LAK on r²SCAN geometries predicts that an O atom (neighbours Ga at 1.83 Å (which has 4 O), Zn at 1.93 Å (3 O), In at 2.16 Å (6 O); 3.09 Å from the defect) at an O vacancy holding one H (charge -1; as H on metal; the missing O was bonded to 2 In, 1 Ga and 1 Zn; nearest metals Zn at 1.9 Å, In at 2.0 Å, In at 2.5 Å, Ga at 2.6 Å and Zn at 3.2 Å) in amorphous In-Ga-Zn-O (In:Ga:Zn = 2:1:2) (remark: such values missed their lab check; a learned potential made the glass; metals trap two of the electrons, and in HSE06 such forms are almost never as stable as charge +1) has a quadrupole coupling C_Q of ¹⁷O of 3.54 MHz and a field-gradient asymmetry η of 0.66.
rev-vdW-DF2 gives the reaction 2 CoCp(CO)2(g) + 1/2 Si2Cl6(g) + 5/2 H2(g) → Co2Si(s) + 2 CpH(g) + 4 CO(g) + 3 HCl(g) (remark: this method missed its lab check, putting depositions too far uphill) an electronic reaction energy of 4.34 eV, a reaction free energy with each gas at 1 bar (200 °C) of 1.32 eV, a reaction free energy with each gas at 1 bar (300 °C) of 0.72 eV and a reaction free energy with each gas at 1 bar (400 °C) of 0.13 eV.
HSE06 on r²SCAN+rVV10 geometries gives a slab model of the orthorhombic Pca21 ZrO₂ (011) surface (free-standing, 7 cation layers) (polar axis c, bare) (remark: not checked against measurements; it may have no barrier to the lower form; only metastable; the k-mesh can miss a band edge) an electron affinity (from the bulk band edge, polarization's positive face) of 0.55 eV and an electron affinity (from the bulk band edge, polarization's negative face) of 2.32 eV.
DD-PBE0 on HSE06 geometries predicts that a Si vacancy next to interstitial O in diamond cubic Si (Fd3̄m, #227) (charge +1, spin 1/2, about C2v symmetry, nucleus: Si with 4 Si at 2.36 to 2.37 Å, 5.76 Å from the atom with the most spin, mean of 2 alike) has a net spin on the atom (in its Voronoi cell) of 0.004 electrons.
ωB97X-D3(BJ) predicts that gaseous SiCl(NH2)2⁻ (singlet, anion of: diamidochlorosilicon) has a Hirshfeld charge on the Si atom of -0.06 e, a Hirshfeld charge on the Cl atom of -0.46 e and a Hirshfeld charge on each amido ligand of -0.24 e.
LAK ΔSCF on r²SCAN geometries predicts that an O atom (neighbours Ga at 1.76 Å (which has 4 O), In at 1.99 Å (4 O); 3.55 Å from the defect) at an O vacancy holding one H (charge -1; as H on metal; the missing O was bonded to 2 In and 1 Zn; nearest metals In at 1.9 Å, Zn at 2.2 Å, In at 2.2 Å, Ga at 3.3 Å and Ga at 3.6 Å) in amorphous InGaZnO₄ (remark: not checked against measurements; a learned potential made the glass; it may ionize in a larger cell; metals trap two of the electrons, and in HSE06 such forms are almost never as stable as charge +1; includes a lasting rearrangement of the glass; without the cell's charged background, about 0.2 eV higher per unit of positive charge) has a core-level O 1s binding-energy shift (relative to its element's mean in the defect-free film) of -0.91 eV.
r²SCAN+rVV10//rev-vdW-DF2 gives CH₂C(C)C(CH₃)CO(a) → CHC(C)C(CH₃)CO(a) + H(a) on the Ru(101̄5) facet (remark: the same calculation in rev-vdW-DF2 missed its lab check; the barrier may be far too high, as the path may not begin at the reactant's lowest pose) an activation barrier from the adsorbed reactant of 1.03 eV.
DFT-LDA predicts that rutile TiO2 with 2 Al for Ti and 1 O vacancy in 8 formula units (lowest arrangement found, (100) film at -2% biaxial strain, space group P1, the ideal rutile cell's axes, single domain at 0 K and fixed strain) (remark: the same calculation in r2SCAN+rVV10 missed its lab check; undoped rutile TiO2 comes out much too soft) has a mean static permittivity of 39.8, a static permittivity normal to the film of 34.4, a static permittivity along a of 34.5, a static permittivity along b of 30.6 and a static permittivity along c of 54.1.
r²SCAN+rVV10 gives an S atom (bonded to 2 H, and to Mo of the surface) of intact adsorbed H2S on Mo(110), with half a layer of O in threefold hollows (2×1) (coverage 0.89 per nm²) (remark: at best metastable, as a reacted form is lower) a bond length S-H of 1.35 Å, a bond length S-Mo (to the surface) of 2.63 Å and a height above the adsorbate-free surface's top heavy atom of 1.5 Å.
r²SCAN+rVV10 gives one Ag atom on free-standing monolayer h-BN with a single B vacancy whose 3 rim atoms are replaced by O (where it lands) (remark: this method missed its lab check) a distance from the sheet's mid-plane of 2.28 Å.
LAK on r²SCAN geometries predicts that an O atom (bonded to 2 In and 2 Zn; 3.98 Å from the defect) at an O vacancy (charge +2; the missing O was bonded to 1 In and 3 Zn; nearest metals Zn at 2.0 Å, Zn at 2.0 Å, Zn at 2.3 Å, In at 2.4 Å and In at 3.3 Å) in amorphous In-Ga-Zn oxide (In:Ga:Zn = 1:1:2) (remark: such values missed their lab check; a learned potential made the glass; includes a lasting rearrangement of the glass) has a quadrupole coupling C_Q of ¹⁷O of 1.48 MHz.
r²SCAN gives Zr (P6₃/mmc, #194) a lattice constant a of 3.245 Å and a lattice constant c of 5.156 Å.
r²SCAN ΔSCF gives an O atom (bonded to 3 Hf at 2.08 to 2.53 Å and 1 Pt at 2.12 Å; 2.2 Å into the amorphous HfO2 from the electrode's outer plane) in a stack of amorphous HfO₂ sandwiched between two Pt(111) electrodes (remark: atoms' shifts narrowly missed their lab check; one small model of the interface; the stack has a lower, rebuilt form; the oxide's binding energies are probably too high) a core-level O 1s binding energy (from the Fermi level, calibrated to one measured line) of 529.40 eV.
r²SCAN gives hafnium-doped P6₃mc ZnO with 2.08% substitution on the zinc sublattice (8.8×10²⁰ dopant atoms/cm³) (periodic array of neutral dopants, at the undoped r2SCAN lattice) (remark: the same calculation in HSE06 missed its lab check) a change from spin-orbit coupling in the optical effective mass (undoped host with as many electrons in rigid bands) of 0.0 %.
ωB97M-V/SMD//B3LYP-D4 predicts that HF-induced aluminum–nitrogen bond cleavage in [Al(OH)₃–NH₂]⁻(aq) (a molecular model of AlN under basic conditions) (3 further explicit waters, etchant at 1 mol/L, a path on which the metal first binds the new group) (remark: this method missed its lab check; includes the metal's uptake of water; the metal may hold too few waters) has an electronic energy of the reactant complex relative to the separated reactants of -135.5 kJ/mol, an electronic energy of the first transition state relative to the separated reactants (Al-F forms) of -124.7 kJ/mol, an electronic energy of the intermediate relative to the separated reactants (with the bond whole and a new group other than water on the metal) of -175.1 kJ/mol, an electronic energy of the second transition state relative to the separated reactants (Al-N breaks) of -152.6 kJ/mol and an electronic energy of the product complex relative to the separated reactants of -168.2 kJ/mol.
HSE predicts that substitutional vanadium (V on W) in free-standing 1L 2H-WTe₂ (remark: such sites, shapes and spins missed their lab check) has a net spin moment (charge +1) of 2 μB, a distance from the V atom to its nearest neighbour, Te (charge +1) of 2.69 Å, a Bader charge of the V atom (charge +1) of 1.07 e, a net spin moment (charge 0) of 1 μB, a distance from the V atom to its nearest neighbour, Te (charge 0) of 2.66 Å and a Bader charge of the V atom (charge 0) of 1.06 e.
r²SCAN gives oxygen displaced off-center from the aluminum lattice site in Os₂Al₃ (I4/mmm, #139) (the 4e Al site) (remark: not checked against measurements) a formation energy relative to that of O's most stable site (extreme Os-rich limit, where a native defect costs no energy) of 1.35 eV, a formation energy relative to that of O's most stable site (extreme Al-rich limit, where a native defect costs no energy) of 3.98 eV and a formation energy relative to that of O's most stable site (chemical potentials midway between their two extremes) of 2.66 eV.
B3LYP-D4/C-PCM with 12 explicit outer waters predicts that aqueous [WOF6]²⁻ (pentagonal bipyramidal, singlet) has a mean bond length from W to F of 1.988 Å, a mean bond length from W to oxo of 1.711 Å, a number of hydrogen bonds donated to the outer waters of 0.00 and a number of hydrogen bonds accepted from the outer waters of 8.
HSE06 on r²SCAN geometries predicts that an In atom (bonded to 5 O at 2.05 to 2.22 Å) in amorphous In-Ga-Zn-O (In:Ga:Zn = 5:1:3) (defect-free, quenched sample 4) (remark: such values missed their lab check, which had only other elements; a learned potential made the glass) has a quadrupole coupling C_Q of ¹¹⁵In of 184 MHz.
DD-RSH-CAM gives interstitial W in Pb2ZrTiO6 (R3m) (remark: a lower state may be missing; spin-orbit coupling matters here, and is left out; less sure for a partly filled d or f shell; a charge may not be stable; this method missed its lab check) a transition level above valence band (+4/+3) of 2.58 eV, a transition level below conduction band (+4/+3) of 1.80 eV, a transition level above valence band (+3/+2) of 2.80 eV, a transition level below conduction band (+3/+2) of 1.58 eV, a transition level above valence band (+2/+1) of 2.95 eV and a transition level below conduction band (+2/+1) of 1.43 eV.
optB88-vdW//rev-vdW-DF2 gives C₂H₅(a) → CH₃CH(a) + H(a) on the Pt(111) facet (remark: not checked against measurements) a reaction energy (each species adsorbed separately) of 0.13 eV.
harmonic transition-state theory on r²SCAN+rVV10//rev-vdW-DF2 predicts that the surface reaction CH₂CHCH₂(ads) → CH₂CHCH(ads) + H(ads) on Co/Si-terminated CoSi(100) with 13.7 Si adatoms per nm² (1.17 nm² cell) (remark: the same calculation in rev-vdW-DF2 missed its lab check on clean surfaces' barriers; the surface itself rearranges; the barrier may be far too high, as the path may not begin at the reactant's lowest pose; the slab's lower magnetic state isn't used) has a log10 of the backward rate constant in s⁻¹ (300 °C, per site at unit coverages) of -1.6.
PBEsol on HSE06 geometries gives a Si vacancy next to interstitial O in 4H-SiC (4H polytype, charge +1, spin 1/2, on the hexagonal site of Si, about Cs symmetry) (remark: a lower, rearranged state exists) a net spin on all the C atoms of 0.86 electrons, a net spin on all the O atoms of 0.05 electrons and a net spin on all the Si atoms of 0.09 electrons.
ωB97M-V//ωB97X-D3(BJ) gives the gas-phase dissociation GaH3(NHMe2)⁺ (in loosely held pieces) → GaH3 + HNMe2⁺ (remark: not checked against measurements) a dissociation energy at 0 K of 1.10 eV.